First-principles data

InOBr in Pmmn, (001) surface by HSE06, with the vacuum from r²SCAN+rVV10 -> ionisation energy by HSE06 7.91 eV, electron affinity by HSE06 at the most stable face 4.59 eV
AgScSe2 in P-3m1, no. 164 by r²SCAN+rVV10 -> formation energy -1.3 eV per atom